Calculated properties

We ran MACE-MPA-0 (machine-learned potential) on ZnPb in P4/mmm (remark: doubtful: the cell and its end members may not have kept one structure) and found that its energy of mixing from Pb and Zn in the Fm-3m structure is 157.7 meV/atom.